Compound & Symmetry & Case & Functional & Result \\
\hline
La2MgNS2 & P-3m1 & - & r2SCAN+rVV10 & formation energy per atom -1.91 eV atom⁻¹ \\
MgGeAsP & I2$_1$2$_1$2$_1$ & wavelength: 470, thickness: 500, diameter: 20, bias: 1.2, gap: HSE06, bands: semilocal & a photodiode's simulation (drift-diffusion, with HSE06's gap and AMSET on r2SCAN's bands) & quantum efficiency at a wavelength of 470 nm 100 %; saturation photocurrent density 5752.5 A/cm² \\
Ga4BiSb3 & Pmn21 & (110) surface & r2SCAN & specific surface energy 0.44 J m⁻² \\
Rb$_7$GaP$_8$O$_{24}$ & P1 & - & r2SCAN+rVV10 & calculated density 3.39 g cm⁻³; energy above the convex hull of competing phases 54 meV atom⁻¹; energy of cohesion 5.04 eV atom⁻¹ \\